Computed values

| crystal | space group | system | method | remark | distance between the Ti-O neighbours that the load stretches most (at 32.5% tensile strain) [Å] | distance between the Ti-O neighbours that the load stretches most (at 35% tensile strain) [Å] |
|---|---|---|---|---|---|---|
| O2 Ti1 | P42/mnm, tetragonal | rutile-type, [100] uniaxial tension, all other stress components relaxed | r2SCAN meta-GGA | past the first instability in r2SCAN | 2.418 | 2.468 |